{"compound": "a Ge dangling bond (backed by two O and one Ge) with added NH2 near the interface of GeO2 on Ge(001) (model 2)", "system": "1.2 Å into the amorphous GeO2 from interface 1", "method": "HSE06", "remark": "one site in one model; the site was built around H, so may be tight; a lower structure may be missing; its depth differs with its charge; not checked against measurements", "E_bind (>0 = bound) relative to free NH2•, charge 0 before and after [eV]": 3.53, "NH2 dissociation energy to the free NH2 radical, Fermi level at the valence-band edge of germanium [eV]": 2.91, "NH2-radical binding energy, positive if bound, Fermi level at the gap center of Ge [eV]": 3.25, "binding energy (positive if bound) relative to a free NH2 radical, Fermi level at the CBM of Ge [eV]": 3.24}
{"compound": "a Si dangling bond (backed by two N and one O) with added NH2 near the interface of Si2N2O on Si(001)", "system": "3.4 Å into the amorphous Si2N2O from interface 2", "method": "HISS", "remark": "one site in one model; the site was built around H, so may be tight; a lower structure may be missing; the passivant also bonds to other atoms; not checked against measurements", "E_bind (>0 = bound) relative to free NH2•, charge 0 before and after [eV]": 3.58, "NH2 dissociation energy to the free NH2 radical, Fermi level at the valence-band edge of silicon [eV]": 1.59, "NH2-radical binding energy, positive if bound, Fermi level at the gap center of Si [eV]": 2.29, "binding energy (positive if bound) relative to a free NH2 radical, Fermi level at the CBM of Si [eV]": 3.00}